rhombohedral Ca3SiO5 by r2SCAN → κ_L along the highest-κ direction at 300 K (r2SCAN, BTE) 2.92 W/m·K, ratio of lattice thermal conductivity to coefficient of linear thermal expansion at 300 K (r2SCAN) 0.30 MW/m
chalcopyrite ZnSiP2 in I-42d by r2SCAN → κ_L along the highest-κ direction at 300 K (r2SCAN, BTE) 27.88 W/m·K
zircon-type NbBO4, temperature: 300 by r2SCAN → κ_L along the highest-κ direction at 300 K (r2SCAN, BTE) 46.14 W/m·K, lattice contribution to the thermal conductivity at 300 K (directional average, single isotope per element, r2SCAN + BTE) 38.59 W/m·K, fractional four-phonon contribution to the inverse lifetime of heat-carrying phonons at 300 K from Boltzmann transport theory at the r2SCAN level 2.4 %, mean free path above which phonons carry half of the heat at 300 K (Boltzmann transport, r²SCAN) 108.9 nm, lattice thermal conductivity along the a axis at 300 K from the Boltzmann transport equation with r2SCAN 34.55 W/m·K, b-axis κ_l at T = 300 K obtained by solving the BTE with the r²SCAN functional 34.55 W/m·K
ZnB2O4 in I-4, temperature: 300 by r2SCAN → κ_L along the highest-κ direction at 300 K (r2SCAN, BTE) 28.94 W/m·K, lattice contribution to the thermal conductivity at 300 K (directional average, single isotope per element, r2SCAN + BTE) 29.72 W/m·K, fractional four-phonon contribution to the inverse lifetime of heat-carrying phonons at 300 K from Boltzmann transport theory at the r2SCAN level 4.1 %, mean free path above which phonons carry half of the heat at 300 K (Boltzmann transport, r²SCAN) 233.0 nm, lattice thermal conductivity along the a axis at 300 K from the Boltzmann transport equation with r2SCAN 28.16 W/m·K, b-axis κ_l at T = 300 K obtained by solving the BTE with the r²SCAN functional 28.16 W/m·K